At the transition-state theory on optB88-vdW//r2SCAN+rVV10 level, tricarbonyl(trimethylenemethane)ruthenium adsorbed on a full inhibitor layer of pyridine (bound by pyridine → pyridine*; 2.5 per nm²) on bare Ru(0001) (1.57 nm² cell, gas at 10 Pa) (remark: not checked against measurements; with estimated vibrations) shows a log10 of the equilibrium fractional coverage by the intact molecule, ignoring reactions (250 °C) of -7.4. At the RPBE//r2SCAN+rVV10 level, the removal of one surface atom as HfCl4(g) on amorphous HfO2 with 5.0 HCl nm⁻² adsorbed on the clean surface (1.20 nm² cell) (remark: not checked against measurements; a rebuilt layer, which a real surface needn't reach; an upper bound; one patch of a glass that a learned potential made) shows a removal energy (at the easiest site found, with any ligands taken from the surface) of 1.55 eV. According to r2SCAN on HSE06 geometries, Al on Si's site next to a vacancy of O in alpha-quartz SiO2 (space group P3221) (charge 0, spin 1/2, about C1 symmetry, nucleus: Si with 3 O at 1.60 to 1.61 Å, with the most spin) (remark: this charge is never the stable one; the isotropic part lacks core polarization) has an isotropic ²⁹Si hyperfine coupling a of -726 MHz and an axial ²⁹Si hyperfine coupling b (A∥ = a + 2b) of -44.5 MHz. At the RPBE on rescaled r2SCAN geometries level, an extra O atom in amorphous Ir45Ta55 (in one cell, at the highest saddle of the easiest endless path, with nearby atoms Ta 1.96, Ta 2.00, Ta 2.01, Ir 2.19 Å away, without zero-point energy) (remark: not checked against measurements; for H in metallic glasses such barriers are mostly above the measured ones; a learned potential made the glass) shows an activation energy of permeation (per atom, from triplet O2 gas) of -1.04 eV and an activation energy of diffusion of 2.23 eV. According to ωB97M-V/SMD//B3LYP-D4, the H3PO4-assisted aqueous reaction Si(NHSiH3)(OSiH3)(OH)-OSiH3 + H2O (Si–O cleavage, Si oxynitride cluster model) (3 further explicit waters, etchant at 1 mol/L, associative path) (remark: this method missed its lab check) has a Gibbs energy of the reactant complex relative to the separated reactants (25 °C) of 36.4 kJ/mol, a Gibbs energy of the first transition state relative to the separated reactants (Si-O forms, 25 °C) of 61.6 kJ/mol, a Gibbs energy of the first intermediate relative to the separated reactants (adduct, 25 °C) of 50.0 kJ/mol, a Gibbs energy of the second transition state relative to the separated reactants (2 H transfers, 25 °C) of 51.6 kJ/mol, a Gibbs energy of the second intermediate relative to the separated reactants (adduct, 25 °C) of 34.8 kJ/mol and a Gibbs energy of the third transition state relative to the separated reactants (2 H transfers, 25 °C) of 79.0 kJ/mol. According to LAK on r2SCAN geometries, a Zn atom (bonded to 4 O; 3.93 Å from the defect) at an O vacancy (charge 0; the missing O was bonded to 1 In and 3 Zn; nearest metals In at 1.5 Å, Zn at 2.0 Å, Zn at 2.1 Å, Zn at 2.2 Å and Ga at 3.9 Å) in amorphous form of InGaZnO4 (remark: such values missed their lab check; a learned potential made the glass) has a quadrupole coupling C_Q of ⁶⁷Zn of 15.0 MHz. According to optB88-vdW//r2SCAN+rVV10, the reaction [C2H3O2]* + Mo(cht)(CO)3 → [C2H3O2]Mo(cht)(CO)2* + CO (Mo(cht)(CO)3 = tricarbonyl(cycloheptatriene)molybdenum) at a full inhibitor layer of acetic acid (bound by AcOH → C2H3O2* + ½ H2; 7.4 per nm²), less one molecule per cell, on clean W(110) (1.48 nm² cell) (remark: not checked against measurements) has a reaction energy (from the separated reactants to the adsorbed products) of 1.38 eV and a reaction energy (from the separated reactants to the separated products) of 1.57 eV. According to rev-vdW-DF2, Ir(211) with adsorbed SiN (remark: this method missed its lab check) has a formation energy (against NH3(g), SiH4(g) and H2(g)) of -1.67 eV. At the rev-vdW-DF2 level, an ordered monolayer of the thiol C12H23F3S (R-SH → RS* + ½ H2, R = 12,12,12-trifluorododecyl) on clean Mo(110) (3.58 molecules per nm², 1 per cell) shows a number of gauche bonds in the tails of 0 per cell, a mean number of bonds to the surface of 3 per molecule and a mean bond length from the molecule's S to the surface's Mo of 2.47 Å. According to B2GP-PLYP-D3(BJ)//ωB97X-D3(BJ), the gas-phase dissociation RuCpMe(CO)2 → RuCp(CO)2 + CH3 (remark: not checked against measurements) has a bond dissociation energy at 0 K of 2.42 eV. At the r2SCAN+rVV10 level, the reaction Si-Si + H2 → Si-H + H-Si of one molecule with one Si-Si bond in hydrogenated amorphous silicon carbide (SiC:H) with 42% H (modelled as Si40C44H60) (at one 2.4 Å bond picked for a low transition state, with the attacked Si bonded to 3 C and 1 Si, and the leaving Si to 3 C and 1 Si at angles of 96°, 101° and 118° to the bond) (remark: this method missed its lab check on reaction energies; the glass is a bond-switching model) shows a reaction energy (from the free gas and the empty glass, negative if favourable) of 0.33 eV. At the HSE06 ΔSCF on r2SCAN geometries level, the (Mg_Zr + H_i) complex in baddeleyite (zirconia) (charge -1, atom: O with 3 Zr at 2.10 to 2.24 Å and 1 Mg at 2.14 Å, 2.1 Å from the defect) (remark: such values missed their lab check) shows a core-level O 1s binding-energy shift (relative to the same site in the perfect crystal) of -0.61 eV and a core-level O 1s binding-energy shift (relative to the mean over O's sites in the perfect crystal) of -0.36 eV. According to ωB97X-D3(BJ), the gas-phase protolysis Rh(CH2CHCH2)3 + CH3OH → Rh(CH2CHCH2)2(CH3O) + CH3CHCH2 has an activation entropy at 298 K and 1 bar (from separated reactants, singlet path) of -179.7 J/(mol K) and a zero-point contribution to the activation enthalpy (from separated reactants, singlet path) of -5.9 kJ/mol. At the r2SCAN+rVV10 level, an isolated Al2O3(001) slab of 6 cation layers built from the θ phase (C2/m) (indexed on a 11.8 × 2.9 × 5.6 Å cell, 2×1 cell, with 1 × (3 O replaced by 2 N) on each face per 34 Å² cell) (remark: not checked against measurements) shows a mean bond length in cation layer 1 (counted from the surface, mean of both faces) of 1.832 Å, a mean bond length in cation layer 2 (counted from the surface, mean of both faces) of 1.845 Å and a mean bond length in cation layer 3 (counted from the surface, mean of both faces) of 1.850 Å. According to transition-state theory on optB88-vdW//r2SCAN+rVV10, the reaction SiMe2Cl2 → SiC2H6Cl* + Cl* (SiMe2Cl2 = dichlorodimethylsilane) on a-Si3N4 with 4.3 NH2/nm² and 4.3 NH/nm² (1.16 nm² cell, gas at 10 Pa) (remark: r2SCAN+rVV10 missed its lab check on sticking probabilities; its edge-sharing tetrahedra may be unusually reactive; one patch of a glass that a learned potential made; the slab has a lower form; with estimated vibrations) has a log10 of the rate constant of the reaction from the adsorbed state in s⁻¹ (250 °C) of 5.0. At the r2SCAN+rVV10 level, the etch step NF3(g) → F (on 1 Si) + NF2 (on 1 Si) (NF3 breaking its N-F bond) on unpassivated Si(100) surface, p(2×2) reconstruction with buckled dimers (1.18 nm² cell) (remark: not checked against measurements) shows an activation barrier (from the adsorbed state) of 0.13 eV, a transition-state energy (relative to the separated reactants) of -0.17 eV, a reverse barrier of 4.58 eV and an overall barrier (largest rise from any state to a later one) of 0.13 eV. At the RPBE//rev-vdW-DF2 level, Al(N(CH3)2)F2 adsorbate on NiAl(110) with mixed Al/Ni termination (remark: the same calculation in rev-vdW-DF2 missed its lab check) shows an adsorption energy (negative if bound) of -1.14 eV and a formation energy (against Al(s), CH4(g), NH3(g), HF(g) and H2(g)) of -1.54 eV. According to B2GP-PLYP-D3(BJ)//ωB97X-D3(BJ), the process e⁻ + SiF(OSiH3) → SiF⁻ + SiH3O (DEA, gas phase) (remark: not checked against measurements) has a thermochemical threshold energy at 0 K of 4.95 eV. According to PBE0-D3(BJ)/SMD//B3LYP-D4 with 12 explicit outer waters, the complexation reaction [RuO(OH)4] + H2O2 ⇌ [RuO(O2)(OH)2(H2O)] + H2O in aqueous medium (ligand, in any protonation state: peroxide) (remark: not checked against measurements, and ωB97M-V/SMD's mean absolute error on binding constants is 1.8 log units; a structure keeps a stray imaginary mode; a ligand is largely a radical, so the oxidation state is only formal) has a log10 of the equilibrium constant at 25 °C of 11.2. According to LAK with a full core hole on r2SCAN geometries, an O atom (neighbours In at 2.08 Å (which has 6 O), In at 2.18 Å (6 O), In at 2.26 Å (6 O), In at 2.63 Å (5 O); 2.6 Å from the defect) at an O vacancy (charge 0; the missing O was bonded to 2 In and 1 Zn; nearest metals In at 1.7 Å, In at 1.9 Å, Zn at 2.1 Å, In at 3.4 Å and In at 3.5 Å) in amorphous In-Ga-Zn oxide (In:Ga:Zn = 10:1:1) (1 eV broadening, energy scale calibrated to ZnO's measured peak) (remark: such values missed their lab check; a learned potential made the glass; it may ionize in a larger cell) has an onset of the O K-edge absorption (where the cross-section reaches 0.25 Mb) of 531.26 eV, a centroid of the O K-edge absorption (over 528 to 548 eV) of 538.19 eV, a peak energy of the O K-edge absorption (1st of 4 peaks) of 533.4 eV, a peak energy of the O K-edge absorption (2nd of 4 peaks) of 536.4 eV, a peak energy of the O K-edge absorption (3rd of 4 peaks) of 538.8 eV and a peak energy of the O K-edge absorption (4th of 4 peaks) of 547.2 eV. At the r2SCAN+rVV10 level, a slab model of the orthorhombic Pca21 Hf0.5Zr0.5O2 (101) surface (free-standing, 4 cation layers) (polar axis c, Hf and Zr in alternate planes, bare) (remark: not checked against measurements) shows a mean bond length of O bound to 2 cations (at the polarization's negative face) of 1.99 Å, a mean Bader charge of O bound to 2 cations (at the polarization's negative face) of -1.25 e, a mean bond length of O bound to 3 cations (at the polarization's negative face) of 2.12 Å and a mean Bader charge of O bound to 3 cations (at the polarization's negative face) of -1.30 e. At the harmonic transition-state theory on RPBE//rev-vdW-DF2 level, the reaction AlH2(iPr-amd)* → AlH(iPr-amd)* + H* on Co(0001) (iPr-amd: N,N'-diisopropylacetamidinate) shows a log10 of the forward rate constant in s⁻¹ (200 °C) of 3.5, a log10 of the forward rate constant in s⁻¹ (300 °C) of 5.0, a log10 of the forward rate constant in s⁻¹ (400 °C) of 6.1 and a log10 of the reaction probability per collision from the gas (300 °C) of -14.3. According to HSE, silver antimony telluride (space group R-3m) (r2SCAN structure) (remark: without dispersion, so weakly bound layers or chains may lie too far apart; the lattice has imaginary phonons at 295 K in one or more functionals) has a ballistic conductance per area (across the (0001) plane) of 0.0548 ×10¹⁵ S/m², a ballistic conductance per area (across the (10-10) plane) of 0.0551 ×10¹⁵ S/m², a ballistic conductance per area (across the (11-20) plane) of 0.0543 ×10¹⁵ S/m² and a ballistic conductance per area (across the (10-11) plane) of 0.0543 ×10¹⁵ S/m².